Simulation summary

formula  symmetry  system  theory  remark  result
reaction H2* + Cl* → HCl* + H* on Sc/Si-terminated ScSi(010) (axes c < a < b)  -  -  harmonic transition-state theory on optB88-vdW//rev-vdW-DF2  the same calculation in rev-vdW-DF2 missed its lab check on barriers; freeing the products takes more than this barrier; probably too high; no saddle, and the path may rise further; a reactant or product has no intact minimum  log10 of the forward rate constant in s⁻¹ (200 °C, per site at unit coverages) -7.7; log10 of the forward rate constant in s⁻¹ (300 °C, per site at unit coverages) -3.9; log10 of the forward rate constant in s⁻¹ (400 °C, per site at unit coverages) -1.3
a-GaZnO (Ga:Zn = 2:1)  -  Ga atom (bonded to 4 O at 1.78 to 1.87 Å), defect-free, quenched sample 8  LAK on r2SCAN geometries  such values missed their lab check; a learned potential made the glass  quadrupole coupling C_Q of ⁷¹Ga 14.7 MHz
SiN(CH<sub>3</sub>)<sub>2</sub> on the Co/Si-terminated (110) surface of CoSi<sub>2</sub>  -  -  optB88-vdW//rev-vdW-DF2  the same calculation in rev-vdW-DF2 missed its lab check  formation energy (against CH4(g), NH3(g), SiH4(g) and H2(g)) 0.51 eV
monoclinic ZrO2  P21/c  Y on Zr's site, charge +1, spin 1, about C1 symmetry  DD-PBE0 on HSE06 geometries  a lower, rearranged state exists  net spin on all the O atoms 2.07 electrons; net spin on all the Y atoms -0.01 electrons; net spin on all the Zr atoms -0.06 electrons
transition state of the gas-phase protolysis Ir(cod)Cp + HI → Ir(cod)I + CpH  -  singlet path; cod: 1,5-cyclooctadiene  ωB97X-D3(BJ)  -  magnitude of the imaginary frequency 209 cm-1; total Hirshfeld charge on the first reactant's atoms 0.59 e
ordered Hf<sub>0.5</sub>Zr<sub>0.5</sub>O<sub>2</sub>  P-1, #2  interstitial argon (Ar<sub>i</sub>), an ordered alloy  HSE06  this charge state isn't settled  distance from the Ar atom to its nearest neighbour, O (charge +2) 2.48 Å; distance from the Ar atom to its nearest neighbour, O (charge 0) 2.35 Å; distance from the Ar atom to its nearest neighbour, O (charge -1) 2.39 Å
bixbyite indium oxide  -  nitrogen atom occupying an oxygen lattice site complexed with a zinc atom occupying an indium lattice site (N<sub>O</sub>–Zn<sub>In</sub>), charge +2, C1 symmetry  HSE06 at r2SCAN's lattice  -  bond length N-O (at the defect) 1.246 Å
reaction Si2H6* + F* → SiH3SiH2* + HF* on Ru/Si-terminated CsCl-type RuSi(110) precovered with 12.3 F per nm²  -  0.97 nm² cell  r2SCAN+rVV10//rev-vdW-DF2  not checked against measurements; the surface itself rearranges; the layer rearranges into a lower form than its reference; an adsorbed state may be short-lived; it may split as it lands; a pose with a barely broken bond is lower; an adsorbate has partly split; the layer has a lower arrangement that the search missed; may include a further rebuilding of the surface  reaction energy (each species adsorbed separately) -0.69 eV
a-InGaO (In:Ga = 1:2)  -  O atom (bonded to 1 In and 2 Ga at 1.87 to 2.22 Å), defect-free, quenched sample 3  LAK on r2SCAN geometries  such values missed their lab check; a learned potential made the glass  quadrupole coupling C_Q of ¹⁷O 3.78 MHz
hexagonal La2O3  P-3m1  N on O's site next to a vacancy of La, charge -3, spin 1/2, on the O site with 6 La at a mean 2.73 Å, about C1 symmetry, nucleus: O with 4 La at 2.36 to 2.44 Å, 4.72 Å from the atom with the most spin  PBEsol on HSE06 geometries  -  isotropic ¹⁷O hyperfine coupling a -8.98 MHz; axial ¹⁷O hyperfine coupling b (A∥ = a + 2b) -5.23 MHz; quadrupole coupling eQVzz/h of ¹⁷O -0.26 MHz; net spin on the atom (in its Voronoi cell) 0.034 electrons
ordered Mg<sub>0.5</sub>Zn<sub>0.5</sub>Se  P-4m2, #115  iron atom occupying a zinc lattice site (Fe<sub>Zn</sub>), an ordered alloy  DD-RSH-CAM  this method missed its lab check on levels  emission width at 300 K (electron capture at charge +1) 0.35 eV
β-phase Si<sub>3</sub>N<sub>4</sub> (0001) surface with areal densities of 6.0 NH<sub>2</sub>/nm² and 6.0 NH/nm²  -  band of the scissor of NH2 bonded to Hf and Si (mixed with the scissor of NH2 bonded to Hf; scissor of NH2 bonded to Si; 2 modes per cell) at the reacting site before the step N-H* + N-Hf(NH2)3* → (N)2Hf(NH2)2* + NH3 (earlier: HfCl4 binds at N-H and loses Cl as HCl, then NH3 replaces the grafted group's Cl with NH2, releasing HCl (three times)), 1.5 nm² cell  r2SCAN+rVV10  such values missed their lab check in r2SCAN+rVV10  harmonic wavenumber of the band's lowest mode 1563 cm-1; harmonic wavenumber of the band's highest mode 1595 cm-1